Simulation summary

formula	system	theory	remark	diffuseness 1 - p of electron scattering (share of drift momentum lost, 0 if specular)	added resistivity times thickness per surface of a thick film (averaged over current directions) [μΩ cm nm]	added resistivity times thickness per surface of a thick film (current along [001]) [μΩ cm nm]	added resistivity times thickness per surface of a thick film (current along [1-10]) [μΩ cm nm]
IrAl(110) surface, CsCl prototype, beneath a thin SiC film quenched from the melt	areal atomic density of layer 43 nm⁻², 2 samples averaged, 101 Å² periodic surface cell	PBEsol + Boltzmann transport	the same calculation in r2SCAN missed its lab check on pure metals; a learned potential made the layer; a wider cell would probably scatter more	0.399	16.28	11.82	20.60